First-principles data

ScNbS₄ (space group #13) was studied in GGA-PBEsol, where its electron effective mass equals 1.06 electron masses.
ordered Ga₀.₄Al₀.₆As₀.₈P₀.₂ (space group #160) was studied in EV93 (remark: doubtful), where its electron effective mass equals 0.40 electron masses.
Within r²SCAN, Ag₆TeO₆ (space group #148) is found to have an electron effective mass of 0.57 electron masses.
ordered Si₀.₁Ge₀.₉ (space group #8) was studied in r2SCAN+rVV10 (remark: doubtful), where its electron effective mass equals 0.12 electron masses.
Within AM05, ordered Cd₀.₈Zn₀.₂Te (space group #119) is found to have an electron effective mass of 0.07 electron masses.
Within GGA-PBEsol, MgInAlTe₄ (space group #82) is found to have an electron effective mass of 0.40 electron masses.
KRbNa₂ZrS₃Se (space group #8) was studied in GGA-PBEsol, where its electron effective mass equals 0.62 electron masses.
Within optB88-vdW, Au2HgGeS2Te2 (space group C2) is found to have an electron effective mass of 0.29 electron masses.
Al₄TiO₈ (space group #12) was studied in r2SCAN+rVV10 (remark: doubtful), where its electron effective mass equals 2.00 electron masses.
ScInAlN₃ (space group #156) was studied in r²SCAN, where its electron effective mass equals 0.57 electron masses.
Within v2-sregTM, Ag₂TeI₄ (space group #87) is found to have an electron effective mass of 0.68 electron masses.
ordered CdSiP₁.₅Sb₀.₅ (space group #5) was studied in TASK, where its electron effective mass equals 0.29 electron masses.
Within GGA-PBEsol, La5YSc2O12 (space group P1) is found to have an electron effective mass of 0.67 electron masses.
Within r2SCAN+rVV10, ordered Sn₀.₅Ge₀.₂₅Si₀.₂₅O₂ (space group #12) is found to have an electron effective mass of 0.26 electron masses.
Within GGA-PBEsol, SrGaAlTe₄ (space group #125) is found to have an electron effective mass of 0.17 electron masses.
Within DFT-LDA, ScAuO₂ (space group #166) (remark: doubtful) is found to have an electron effective mass of 0.63 electron masses.
CsScSeTe (space group #160) was studied in r²SCAN, where its electron effective mass equals 0.66 electron masses.
Ca₂ScTaO₆ (space group #123) was studied in GGA-PBEsol, where its electron effective mass equals 0.57 electron masses.
Cs3Ga3SbAs2H3 (space group R3) was studied in GGA-PBEsol, where its electron effective mass equals 0.07 electron masses.
Cs3Au3P2 (space group R-3m) was studied in PBEsol+D3 (remark: doubtful), where its electron effective mass equals 0.46 electron masses.
ordered LiTlS₀.₅Te₁.₅ (space group #5) was studied in EV93, where its electron effective mass equals 0.24 electron masses.
Within GGA-PBEsol, MgGa₂PbN₄ (space group #121) is found to have an electron effective mass of 0.09 electron masses.
Within vdW-DF3-opt1, Rb₂LaAgI₆ (space group #164) is found to have an electron effective mass of 0.52 electron masses.
Within r2SCAN+D3(BJ)-ATM, Na₂PdO₃ (space group #12) is found to have an electron effective mass of 1.38 electron masses.
AuBO₂ (space group #69) was studied in GGA-PBEsol (remark: doubtful), where its electron effective mass equals 0.76 electron masses.
Within rMS-RPBEl, Sr₂AgP (space group #166) is found to have an electron effective mass of 0.28 electron masses.
Within r2SCAN+rVV10, Ba4SnSiTe8 (space group Pm) is found to have an electron effective mass of 0.55 electron masses.
Within LAK, ordered MgTe₀.₅S₀.₂₅Se₀.₂₅ (space group #25) is found to have an electron effective mass of 0.28 electron masses.
KBeSb (space group P63/mmc) was studied in mBJ, where its electron effective mass equals 0.53 electron masses.
Within HSE, RbCsAg₃AuSb₂ (space group #8) is found to have an electron effective mass of 0.31 electron masses.
Within r²SCAN, SrSc₂O₄ (space group #40) is found to have an electron effective mass of 0.56 electron masses.
AgCuHgSiS₄ (space group #82) was studied in TM, where its electron effective mass equals 0.14 electron masses.